crystal & system & functional & remark & initial-state O 1s core-level binding energy shift relative to the O average in the defect-free film [eV] & initial-state chemical shift of the O 1s XPS binding energy from the same atom's defect-free value [eV] \\
\hline
amorphous InGaZnO$_4$ quenched at 270 K/ps & O atom (bonded to 1 In and 2 Ga; 3.32 Å from the defect) at an O vacancy (charge +2; the missing O was bonded to 3 In; nearest metals In at 2.3 Å, In at 2.5 Å, In at 2.7 Å, In at 3.2 Å and Ga at 3.5 Å) & r2SCAN & not checked against measurements; a learned potential made the glass; without the cell's charged background, about 0.2 eV higher per unit of positive charge; with the core hole its sign may differ & 0.20 & 0.14 \\